Calculated properties

[PET-OMat-S (machine-learned potential)] Ti2Ru4AgAl3 in P4mm: heat of formation = -0.60 eV per atom